DFT results

Crystal  Symmetry  Case  Functional  Strain component in the direction normal to (0001) [%]
Y3NiLiCuAl3  P-62c  +1.6% biaxial strain in the (0001) plane  DFT-r2SCAN  -1.703
CaYSe2  #166  +4.5% isotropic strain within the (0001) plane  DFT-r2SCAN  -3.840
Mg2ZnBN3  P63/mmc  -1.5% biaxial strain in the (0001) plane  DFT-HSE06  0.648
Ti2ZrSe5Te  #156  +3% isotropic strain within the (0001) plane  r2SCAN+rVV10  -1.604
rhombohedral ErOF  -  +2% isotropic strain within the (0001) plane  DFT-PBEsol  -1.885
In2AlN2As  #156  -2% isotropic strain within the (0001) plane  DFT-r2SCAN  1.449
HgInTeI  #156  +1.6% isotropic strain within the (0001) plane  HSE06+D3  -1.429
URhIn  #189  +1% isotropic strain within the (0001) plane  DFT-PBEsol  -1.432
TaSn3SSe7  P3m1  +1% biaxial strain in the (0001) plane  r2SCAN+D3(BJ)  -0.703
Pd3TeSSe4  #156  +1.5% isotropic strain within the (0001) plane  r2SCAN+D3(BJ)  -1.871
Ga2AlBP3Sb  #156  -0.75% isotropic strain within the (0001) plane  DFT-r2SCAN  0.318
HfTi4S10  P-3m1  -1.5% biaxial strain in the (0001) plane  r2SCAN+D3(BJ)  0.629
Cd2Hg4S3Se3  #156  +3.6% isotropic strain within the (0001) plane  DFT-r2SCAN  -3.171
HgZn3STe3  R3m  -0.75% biaxial strain in the (0001) plane  DFT-r2SCAN  0.488
Ta2Nb2VN5  #187  -3% isotropic strain within the (0001) plane  DFT-r2SCAN  1.106
La12PdAuIn4  #189  -1.5% isotropic strain within the (0001) plane  DFT-r2SCAN  2.187